Computed values

Crystal & Symmetry & System & Method & Remark & IP [eV] & lab value \\
\hline
wurtzite AlAs(10$\bar{1}$0) slab & P6$_3$mc & 14.0 Å film & PBE+D3(BJ) & - & 5.31 & AlAs (F-43m): ionisation energy = 6 eV \\
In2GaAlN4 & P3m1 & (11-20) surface, 8.4 Å film & GGA-PBE & - & 5.30 & - \\
S1 Se1 W1 & R3m & sheet, 3 layers & r²SCAN & doubtful & 3.93 & - \\
ordered In$_{0.8}$Ga$_{0.2}$P$_{0.2}$As$_{0.8}$(11$\bar{2}$0) slab & R3m & 6.3 Å film & GGA-PBEsol & - & 5.01 & - \\